Simulation summary

a single In adatom at an A step (with a square microfacet) of Ir(111) by transition-state theory on PBEsol with r²SCAN+rVV10's prefactor (remark: the same calculation in r2SCAN+rVV10 missed its lab check on barriers; only a scale, as the barrier is under 3 kT) -> jump rate per path over the step edge to the lower terrace at 25 °C 4.2e+11 s⁻¹, jump rate per path over the step edge to the lower terrace at 100 °C 5e+11 s⁻¹, jump rate per path over the step edge to the lower terrace at 250 °C 6e+11 s⁻¹, jump rate per path over the step edge to the lower terrace at 400 °C 6.7e+11 s⁻¹